Simulation summary

Compound & Symmetry & Case & Method & Remark & Result \\
\hline
GeLi$_{2}$RaSe$_{3}$Te & Cm & - & MS0 & doubtful: it includes the strain energy of another functional's geometry & ΔE$_{mix}$ vs. I$\bar{4}$2m Li$_{2}$RaGeSe$_{4}$ and I$\bar{4}$2m Li$_{2}$RaGeTe$_{4}$ 11.45 meV atom⁻¹ \\
BaCdOSe & P6$_{3}$mc & Al$_\text{Cd}$, 1 out of 8 & SevenNet-l3i5+D3(BJ) (machine-learned potential) & - & substitution energy E$_{sub}$ -1.60 eV \\
RhAlCl$_6$ & - & Pt$_{\mathrm{Rh}}$ defect in a sheet, 1 in 4 & DFT (PBEsol) & - & net magnetic moment of the simulation cell (spin only) 1 μB; maximum atom-resolved spin moment 0.484 μB \\
Co$_{11}$Ir$_{3}$ & P$\bar{6}$m2 & - & MACE-MPA-0 (machine-learned potential) & - & elastic stiffness coefficient c$_{44}$ 86.92 GPa; ν$_{H}$ 0.294 \\